Simulation summary

HSE06 run on As2BiSbY4 (No. 10) finished: calculated energy band gap = 0.00 eV